Crystal; System; Theory; Remark; Result
hydroxylated (101) surface of α-cristobalite SiO2, 4.9 OH nm⁻², all single silanols; "reaction O-WF5* + AlMe3 → O-WMeF4* + AlMe2F (ligand swap with a co-reactant; following O-H* + WF6 → O-WF5* + HF; the grafted W is bonded to one O of the surface), slab model with a 1.63 nm² lateral cell"; RPBE//r²SCAN+rVV10; "not checked against measurements; a higher saddle may lie on the way; a lower path may exist"; "activation energy with respect to the adsorbed reactant 0.75 eV; relative energy of the transition state (zero = separated reactants) 0.71 eV; E_a,rev (from adsorbed products) 0.16 eV"
β-Si3N4(0001) surface with 6.0 NH2/nm² and 6.0 NH/nm²; "reaction Al-N-H* + SiH2I2 → Al-N-SiH2I* + HI (next cycle's ligand exchange; following N-H* + AlMe3 → N-AlMe2* + CH4 and then N-AlMe2* + NH3 → N-AlMe(NH2)* + CH4 and then N-AlMe(NH2)* + NH3 → N-Al(NH2)2* + CH4; the grafted Al is bonded to one N and two NH2 of the surface), simulation box cross-sectional area: 1.50 nm2"; rev-vdW-DF2//r²SCAN+rVV10; "r2SCAN+rVV10 missed its lab check on barriers; a barrierless path may exist; a higher saddle may lie on the way; the saddle covers only a later part of the step"; "ΔE‡ relative to the adsorbed reactants 0.68 eV; transition state energy E_TS referenced to the non-interacting reactants -0.90 eV; overall kinetic barrier (largest E_later − E_earlier over all pairs of states, counting desorption) 1.36 eV"
hydroxylated rutile SnO2(110), with 4.7 terminal OH and 4.7 bridging OH per nm²; "reaction O-Sn(OMe)3* + H2O → O-Sn(OH)(OMe)2* + MeOH (co-reactant's ligand exchange; following O-H* + Sn(OMe)4 → O-Sn(OMe)3* + MeOH; the grafted Sn is bonded to one O and one OH of the surface), 1.29 nm² cell"; HSE06-D3(BJ)//r²SCAN+rVV10; "r2SCAN+rVV10 missed its lab check on barriers; a barrierless path may exist; a lower path may exist; sensitive to the slab's thickness; the starting surface has a lower form"; "ΔE‡ relative to the adsorbed reactants 0.49 eV; transition state energy E_TS referenced to the non-interacting reactants -0.27 eV; activation barrier for the reverse reaction, starting from the adsorbed products 0.20 eV; overall kinetic barrier (largest E_later − E_earlier over all pairs of states, counting desorption) 0.81 eV"
Ge(100)-(2×1), with one H on each dimer atom; reaction Ge-H* + Ti(NMe2)4 → Ge-Ti(NMe2)3* + HNMe2 (ligand exchange on a hydrogen-ended surface), 1.28 nm² cell; rev-vdW-DF2//r²SCAN+rVV10; "not checked against measurements; a lower path may exist"; "activation energy with respect to the adsorbed reactant 0.25 eV; relative energy of the transition state (zero = separated reactants) -0.32 eV; E_a,rev (from adsorbed products) 0.32 eV; overall kinetic barrier for reaction and desorption (largest cumulative climb between any state and a later one) 0.25 eV"
Si(100)-2×1 fully terminated by H–Si–Si–H dimers; reaction Si-H* + SiH2(NEt2)2 → Si-NEt2* + SiH3(NEt2) (ligand's swap with surface hydrogen), simulation box cross-sectional area: 1.18 nm2; HSE06-D3(BJ)//r²SCAN+rVV10 with a ωB97M-V cluster correction; "not checked against measurements; a higher saddle may lie on the way; a lower path may exist; crowded by its periodic images"; "ΔE‡ relative to the adsorbed reactants 1.25 eV; transition state energy E_TS referenced to the non-interacting reactants 0.50 eV; activation barrier for the reverse reaction, starting from the adsorbed products 1.01 eV; overall kinetic barrier (largest E_later − E_earlier over all pairs of states, counting desorption) 1.25 eV"
W(110)–O(2×1), 0.5 ML, 3-fold hollow; "etch step *W + *OH + HBr(g) → *W-Br + H2O(g) (HBr turning OH into H2O; once the site has reacted with 1 HBr), periodic surface cell, 1.13 nm² in area"; RPBE//r²SCAN+rVV10; "not checked against measurements; a barrierless path may exist; a higher saddle may lie on the way; a lower path may exist; other bonds change too; the saddle covers only a later part of the step; the saddle covers only part of the step"; "reaction barrier with respect to the adsorbed reactant 0.41 eV; apparent activation barrier relative to the separated reactants 0.31 eV; reverse activation barrier relative to the adsorbed products 0.99 eV; overall barrier height with desorption, max(E_j − E_i) for state j after state i 0.41 eV"
NH2/H-terminated GaN(10-10) (one NH2 per surface Ga, one H per surface N); "reaction N-GaMe2* + N2H4 → N-GaMe(NHNH2)* + CH4 (co-reactant's ligand exchange; following N-H* + GaMe3 → N-GaMe2* + CH4; the grafted Ga is bonded to one N and one NH2 of the surface), simulation box cross-sectional area: 0.99 nm2"; r²SCAN+rVV10; this method missed its lab check on barriers; "ΔE‡ relative to the adsorbed reactants 1.96 eV; transition state energy E_TS referenced to the non-interacting reactants 1.29 eV; activation barrier for the reverse reaction, starting from the adsorbed products 2.31 eV; overall kinetic barrier (largest E_later − E_earlier over all pairs of states, counting desorption) 1.96 eV"
hydroxylated α-Al2O3(0001), with 15.3 bridging OH per nm²; reaction O-H* + Sb(OEt)3 → O-Sb(OEt)2* + EtOH (first ligand exchange), 1.37 nm² cell; HSE06-D3(BJ)//r²SCAN+rVV10; r2SCAN+rVV10 missed its lab check on barriers; "activation energy with respect to the adsorbed reactant 0.72 eV; relative energy of the transition state (zero = separated reactants) -0.71 eV; E_a,rev (from adsorbed products) 0.03 eV; overall kinetic barrier for reaction and desorption (largest cumulative climb between any state and a later one) 0.72 eV"
SrTiO3(001) (tetragonal phase, TiO2 termination, no adsorbates); etch step CHF3(g) → CHF2 (on 1 O and 1 Ti) + F (on 1 Ti) (CHF3 breaking its C-F bond), periodic surface cell, 1.21 nm² in area; rev-vdW-DF2//r²SCAN+rVV10; not checked against measurements; "reaction barrier with respect to the adsorbed reactant 1.30 eV; apparent activation barrier relative to the separated reactants 0.84 eV; reverse activation barrier, E_a,rev 2.95 eV; overall activation energy, taken as the largest climb from any state to a later one 1.30 eV"
Ta3N5 glass; reaction Ta-N + CH3OH → Ta-OCH3 + H-N of one molecule with one Ta-N bond, one scissile bond of 1.98 Å selected for a low-lying transition state, with 5 N around the target Ta and 3 Ta around the leaving N, whose other bonds are at 95° and 159° to it; rev-vdW-DF2 on r²SCAN+rVV10 geometries; "barely checked against measurements; a learned potential made the glass; other bonds change too; probably about 0.2 eV too low, to judge by coupled cluster on molecules; the search is unsure in glasses with a metal; includes the molecule's move from another atom, where it may react more easily; the attacked bond doesn't fully break"; transition-state energy above the molecule's lowest state beside the bond 0.57 eV
hydroxylated monoclinic HfO2(-111), with 2.3 terminal OH and 2.3 bridging OH per nm²; reaction O-H* + SiMeCl3 → O-SiMeCl2* + HCl (first ligand exchange), simulation box cross-sectional area: 1.31 nm2; rev-vdW-DF2//r²SCAN+rVV10; "r2SCAN+rVV10 missed its lab check on barriers; a lower path may exist"; "forward energy barrier from the beginning of the minimum-energy path 0.56 eV; transition state energy E_TS referenced to the non-interacting reactants -0.15 eV; E_b,rev from an intermediate state 1.31 eV; overall kinetic barrier (largest E_later − E_earlier over all pairs of states, counting desorption) 0.67 eV"
Si0.5Ge0.5(100)(2×1) with two Cl per dimer (one on each atom); etch step (*Si)2(*SiCl)GeCl + HCl(g) → (*Si)(*SiCl)GeCl2 + *SiH (HCl breaking the Ge-Si back bond), reacting Ge: initial d(Ge-Cl) = 2.16 Å, d(Ge-Si) = 2.40, 2.41, 2.46 Å, 2.41 Å bond broken, 1.22 nm² supercell; rev-vdW-DF2//r²SCAN+rVV10; "r2SCAN+rVV10 missed its lab check on barriers; a lower path may exist; one random arrangement of the alloy"; "reaction barrier measured from the adsorbed initial state 1.73 eV; transition state energy E_TS referenced to the free reactants 1.58 eV; reverse activation barrier 1.34 eV; effective barrier (largest energy rise from an earlier to a later state along the pathway) 1.73 eV"